Simulation summary

| Compound | Symmetry | System | Theory | Remark | Result |
|---|---|---|---|---|---|
| monoclinic Mo₈Ta₃(110) slab | No. 12 | film 8.3 angstroms in thickness | DFT-PBEsol | - | near-Fermi-level density of states (DOS, window half-width ≈ 0.2 eV) 0.803 states/eV per atom |
| ScRh2Si2 | I4/mmm | - | DFT (LDA) | - | near-Fermi-level density of states (DOS, window half-width ≈ 0.2 eV) 0.416 states/eV per atom |
| cubic AuMoTi₂ | No. 225 | - | optB88-vdW | - | near-Fermi-level density of states (DOS, window half-width ≈ 0.2 eV) 0.989 states/eV per atom; avg. Fermi velocity vF 3.017 10⁵ m/s |
| monoclinic AgBPt₂ | No. 11 | - | DFT-PBEsol | doubtful: it relaxed to a cell whose proportions differ from the given one's by over 8% | near-Fermi-level density of states (DOS, window half-width ≈ 0.2 eV) 0.247 states/eV per atom; G_VRH 58.55 GPa; Young's modulus (Voigt–Reuss–Hill average) 160.2 GPa; Poisson's ratio νH in the Hill approximation 0.368; isotropic aggregate VP 4.240 km s⁻¹; S-wave velocity of the polycrystalline material 1.936 km s⁻¹ |
| monoclinic Co₂Hf₃Si₄(110) slab | No. 12 | film 7.1 angstroms in thickness | DFT-r2SCAN | - | near-Fermi-level density of states (DOS, window half-width ≈ 0.2 eV) 0.615 states/eV per atom |
| RhCoCuAl3 | Amm2 | (010) surface, 10.4 Å film | DFT-HSE06 | - | near-Fermi-level density of states (DOS, window half-width ≈ 0.2 eV) 0.351 states/eV per atom |
| tetragonal FeIr₂Ti₃(101) slab | No. 123 | film 14.0 angstroms in thickness | DFT-PBEsol | - | near-Fermi-level density of states (DOS, window half-width ≈ 0.2 eV) 0.775 states/eV per atom |
| orthorhombic Fe₇Mn(010) slab | No. 65 | film 7.9 angstroms in thickness | DFT-PBEsol | - | near-Fermi-level density of states (DOS, window half-width ≈ 0.2 eV) 1.247 states/eV per atom; spin polarisation near the Fermi level 22.04 %; maximum atom-resolved spin moment 2.485 Bohr magnetons |
| Pt2Cu | Cmcm | (010) surface, 11.5 Å film | rev-vdW-DF2 | - | near-Fermi-level density of states (DOS, window half-width ≈ 0.2 eV) 1.458 states/eV per atom |
| rhombohedral NiSi₂TiV₂(112̄0) slab | No. 166 | film 7.4 angstroms in thickness | DFT-HSE06 | - | near-Fermi-level density of states (DOS, window half-width ≈ 0.2 eV) 0.429 states/eV per atom |
| tetragonal Al₅CuIr₄(110) slab | No. 123 | film 4.2 angstroms in thickness | DFT-HSE06 | - | near-Fermi-level density of states (DOS, window half-width ≈ 0.2 eV) 0.418 states/eV per atom |
| La2PdNiCu | P21/m | (010) surface, 14.5 Å film | HSEsol | - | near-Fermi-level density of states (DOS, window half-width ≈ 0.2 eV) 0.543 states/eV per atom |
| trigonal GeTe₂Y₃(112̄0) slab | No. 164 | film 8.5 angstroms in thickness | DFT (LDA) | - | near-Fermi-level density of states (DOS, window half-width ≈ 0.2 eV) 0.519 states/eV per atom |
| cubic Pt₃Yb(111) slab | No. 221 | film 4.7 angstroms in thickness | SOGGA | doubtful | near-Fermi-level density of states (DOS, window half-width ≈ 0.2 eV) 1.057 states/eV per atom |
| rhombohedral CGe₄ | No. 166 | - | DFT-PBEsol | - | near-Fermi-level density of states (DOS, window half-width ≈ 0.2 eV) 0.087 states/eV per atom; G_VRH 51.35 GPa; Young's modulus (Voigt–Reuss–Hill average) 128.6 GPa; C11 145.6 GPa; C12 57.85 GPa; C13 42.83 GPa |
| tetragonal Cu₂Hf₂Pd(100) slab | No. 127 | film 13.6 angstroms in thickness | vdW-DF3-opt2 | - | near-Fermi-level density of states (DOS, window half-width ≈ 0.2 eV) 0.853 states/eV per atom |